Calculated properties

the aqueous cleavage of the Si-C bond of Si(OH)F2-CH3 (a cluster model of a low-k organosilicate) by H3PO4, 3 further explicit waters, etchant at 1 mol/L, associative path by B3LYP-D4/C-PCM (remark: this method missed its lab check) → Gibbs energy rise at 25 °C (between the two points that set ωB97M-V's barrier) 170.7 kJ/mol
a-Al2O3 with OH coverage of 7.2 nm⁻², Cl atom (in Cl3Ti; bonded to Ti; one of 3 alike) of the adsorbed product of the step O-H* + TiCl4 → O-TiCl3* + HCl, 0.90 nm⁻² coverage by HSE06 ΔSCF on r2SCAN+rVV10 geometries (remark: its lab check passed, but had no case like this; one small patch, and a learned potential made the glass; the surface is metastable, as it has a lower form; the product may have lower forms) → core-level Cl 2p3/2 binding energy (from the vacuum level of the adsorbate-free surface, calibrated to one measured line) 204.21 eV
Ba/Mo co-substituted ZrO2 (monoclinic, P21/c) with cation fractions of 3.12% and 3.12%, respectively, zero pressure, one Zr30BaMoO64 SQS by HSE06 on r2SCAN+rVV10 geometries (remark: not checked against measurements) → highest filled level relative to the polar Pca21 phase's (aligned at the anions) 0.07 eV, lowest empty level relative to the polar Pca21 phase's (aligned at the anions) -0.16 eV
AlN:Ca,Sn (25 and 25 cat%, respectively), layered hexagonal structure with the layers fixed flat, zero pressure, one Al24Ca12Sn12N48 SQS by PBEsol (remark: not checked against measurements) → lattice constant a 3.574 Å, lattice constant c 4.516 Å
PRuTi (P-62m), single-crystalline, (10-11) top surface, I ∥ [-12-10], specularity parameter p = 0 at all surfaces by RPBE + a Boltzmann size-effect model (remark: not checked against measurements; its bulk resistivity comes from a calculation that missed its lab check; the phonons aren't converged; the lattice has imaginary phonons at 295 K in one or more functionals; the mean free path is too short for Boltzmann transport to be reliable) → square-wire resistivity at 295 K (5 nm wide) 864 μΩ cm, square-wire resistivity at 295 K (10 nm wide) 831 μΩ cm, square-wire resistivity at 295 K (20 nm wide) 815 μΩ cm
monoclinic zirconia (P21/c), substitutional Y impurity at the Zr site (Y_Zr), charge +1, spin 1, about C1 symmetry, nucleus: O with 3 Zr at 2.07 to 2.17 Å, 2.66 Å from the atom with the most spin by r2SCAN on HSE06 geometries (remark: a lower, rearranged state exists) → quadrupole coupling eQVzz/h of ¹⁷O 1.02 MHz, net spin on the atom (in its Voronoi cell) 0.078 electrons
an O vacancy in amorphous In-Ga-Zn oxide (In:Ga:Zn = 1:3:2), Fermi level at the conduction band minimum, against ½O2 by HISS (remark: a learned potential made the glass; not checked against measurements) → standard deviation over samples of the lowest formation energy plus long-range migration barrier (charge +2) 0.18 eV
copper substituted for scandium at the coincidence-site-lattice (CSL) interface of Al3Sc(111) and Ru(0001), solute coverage 1 atom per 0.87 nm², 3:13 coincidence cell, 16.1° rotation, Ru strained 2.7% and 2.7% by r²SCAN (remark: not checked against measurements; an idealized interface, with no sites tried inside the Ru; the conductor would break within itself first) → free-surface segregation energy from a substitutional site in bulk Al3Sc (negative if bound) (solute on the Ru fracture surface) 0.42 eV
inward migration of silicon at the stepped (321) surface of molybdenum, 1.8 silicon atoms per square nanometre, from its most stable site on the surface to its most stable site 2.15 to 4.3 Å down by BEEF-vdW on rescaled rev-vdW-DF2 geometries (remark: not checked against measurements; a whole plane shifted sideways, so it may depend on the slab's size; a lower route may have been missed; the saddle leads to a state with a displaced host atom) → overall barrier (without zero-point energy) 6.60 eV
F on O's site in amorphous InGaZnO4 of low density (5.53 g/cm³), at an O site originally bonded to Zn at 1.96 Å, In at 2.05 Å, In at 2.07 Å by HSE06 (remark: a learned potential made the glass; not checked against measurements; one site in one model) → Fermi level, counted upwards from the conduction band minimum, at which the ion takes two electrons and parts into a neutral O vacancy and a distant ion (charge +1) 0.29 eV
(101)-oriented alpha-cristobalite SiO2 with 4.9 Q3 Si-OH surface sites per nm², band of the bend of OH bonded to In (mixed with the torsion of OH bonded to Si; the lower in wavenumber of 2 such; one mode per cell) at the reacting site after the step In-O-H* + HfCl4 → In-O-HfCl3* + HCl (earlier: InMe3 binds at O-H and loses Me as CH4, then H2O replaces the grafted group's Me with OH, releasing CH4 (twice)), simulation cell of 1.6 nm² by r2SCAN+rVV10 (remark: not checked against measurements; the product may have lower forms) → infrared intensity (per cell, field normal to the surface) 2.0 km/mol
breakdown of CCC already adsorbed on nickel (111) into C2* and adsorbed C by harmonic transition-state theory on rev-vdW-DF2 (remark: this method missed its lab check on barriers; the surface itself rearranges) → log10 of the forward rate constant in s⁻¹ (200 °C) -1.9, log10 of the forward rate constant in s⁻¹ (300 °C) 0.7, log10 of the forward rate constant in s⁻¹ (400 °C) 2.5
NH-terminated TiN(111) (1 ML of NH on the sites of the next N layer), B atom (bonded to 3 Cl, and to N of the surface) of intact adsorbed BCl3, 1.08 nm⁻² coverage by RPBE ΔSCF on r2SCAN+rVV10 geometries (remark: its lab check passed, but had no case like this; an idealized termination) → core-level B 1s binding energy (from the Fermi level, calibrated to one measured line) 192.58 eV
initially clean cubic TaN(100) with 10.4 nm⁻² of N replaced, each by 2 O, removal of one surface atom as TaO2(g), cell area 0.77 nm² by RPBE//r2SCAN+rVV10 (remark: not checked against measurements; a rebuilt layer, which a real surface needn't reach; an upper bound; r2SCAN+rVV10's magnetism here may be an artefact; the slab may be too thin; the starting surface has a lower form) → removal energy (at the easiest site found, with any ligands taken from the surface) 4.87 eV
amorphous In-Ga-Zn-O (In:Ga:Zn = 2:1:3), O atom (bonded to 3 In and 1 Ga; 2.76 Å from the defect) at interstitial H (charge -1; as a hydroxyl; nearest metals Zn at 2.4 Å, Ga at 2.4 Å, In at 2.6 Å, In at 2.8 Å and Zn at 3.0 Å) by HSE06 on r2SCAN geometries (remark: such values missed their lab check; a learned potential made the glass; metals trap two of the electrons, and in HSE06 such forms are almost never as stable as charge +1) → quadrupole coupling C_Q of ¹⁷O -3.09 MHz
Pd_Si in IrSi(011) (Si termination, depth 1.5 Å), unit cell with b < a < c by BEEF-vdW on rescaled rev-vdW-DF2 geometries (remark: the same calculation in rev-vdW-DF2 missed its lab check on pure metals; a whole plane shifted sideways, so it may depend on the slab's size) → substitution energy (Pd taken from solid Pd, Si returned to solid Si) 2.66 eV
bare InSb(110), reaction In(CH3)3(g) → In(CH3)2* + CH3* (dissociative adsorption; In(CH3)2 goes to the Sb atom and CH3 to the In atom) at two bonded surface atoms (bare In and bare Sb), surface supercell of 1.80 nm² by r2SCAN+rVV10 → zero-point correction to the adsorption energy before reaction 0.05 eV, zero-point correction to the reaction energy (from the separated reactants to the product) 0.04 eV
ZrSiO4 (I41/amd), Ag on Si's site by DD-RSH-CAM (remark: a further charge may be stable) → lowest stable charge -3 e
amorphous Ga-Zn oxide (Ga:Zn = 1:2), O atom (neighbours Ga at 1.91 Å (which has 3 O), Zn at 1.94 Å (4 O), Zn at 2.00 Å (4 O), Zn at 2.00 Å (3 O); 2.5 Å from the defect) at an O vacancy holding one H (charge +1; as H on metal; the missing O was bonded to 1 Ga and 3 Zn; nearest metals Ga at 1.7 Å, Zn at 2.2 Å, Zn at 2.3 Å, Zn at 2.6 Å and Zn at 3.4 Å) by HSE06 on r2SCAN geometries (remark: such values missed their lab check; a learned potential made the glass) → quadrupole coupling C_Q of ¹⁷O -2.60 MHz, field-gradient asymmetry η 0.57
C interstitial near the SiO2/4H-SiC(11-20) interface, within the a-SiO2 film, 4.6 Å away from interface no. 2, (1 O, 1 Si)-coordinated at net charge +2, (1 O, 2 Si)-coordinated at net charge -2 by r²SCAN (remark: one site in one model; a metastable level in HSE06; includes a wider rearrangement of the stack; the same calculation in HSE06 missed its lab check) → transition level above valence band of 4H-SiC (+1/0) 0.10 eV
NbOI2-type HfOI2 monolayer, geometry optimization started from a polar phase by r²SCAN (remark: not checked against measurements; it has no polar well) → valence band maximum relative to the vacuum above -5.896 eV, conduction band minimum relative to the vacuum above -4.342 eV
decomposition of chemisorbed or physisorbed CH3CHC to surface-bound CH2CHC and H on Si/Ti-terminated Ti5Si3(0001) by r2SCAN+rVV10//rev-vdW-DF2 (remark: the same calculation in rev-vdW-DF2 missed its lab check; run without spin, with rev-vdW-DF2's change with spin added; the program warned about an electronic state; the barrier may be too low, as DFT didn't follow the whole path) → activation barrier from the adsorbed reactant 0.69 eV
gas-phase addition pathway from VOCl3 + HI to V(OH)Cl3I by ωB97M-V//ωB97X-D3(BJ) → Eckart tunneling factor at the highest transition state (100 °C) 1.9, Eckart tunneling factor at the highest transition state (200 °C) 1.5, Eckart tunneling factor at the highest transition state (300 °C) 1.3, Eckart tunneling factor at the highest transition state (400 °C) 1.2
a 2-atom Zn cluster on monolayer 1T-SnS2, lowest heaped or upright form by r2SCAN+rVV10 → shortest Zn-Zn distance within the cluster 2.63 Å, shortest distance to a surface S atom 2.33 Å, net Bader charge on the cluster 0.90 e, net Hirshfeld spin moment on the cluster 0.0 μB, adhesion energy against the free cluster frozen in this shape (positive if bound) 1.53 eV